At the DFT-HSE06 level, N_B–Be_B in hexagonal boron nitride (at the measured lattice, charge 0, spin 1/2, about Cs symmetry, nucleus: Be with 3 N at 1.53 to 1.59 Å, part of the defect, 2.55 Å from the atom with the most spin) shows a local p-channel spin population (PAW-sphere projection) of 0.001 electrons.